Task: estimate the result of a mean-field microkinetic model on r2SCAN+rVV10//rev-vdW-DF2 (worse than guessing on published processes) for thermal atomic layer deposition of MoSi2 on the Si-terminated (10-11) surface of hexagonal MoSi2 using sequential MoF6, Si2Cl6 and H2 pulses (doses: 10 Pa for 2 s then 100 Pa for 10 s then 100 Pa for 10 s, with 5 s purges) (remark: this model missed its lab check; saturation is unsure, as dense layers rebuild the surface; no growth of MoSi2; that may be false, as this functional puts deposition too far uphill; not yet steady).
Answer: net growth per cycle (GPC) of Mo at 300 °C 0.00 atoms/nm² and net growth per cycle (GPC) of Si at 300 °C 0.00 atoms/nm²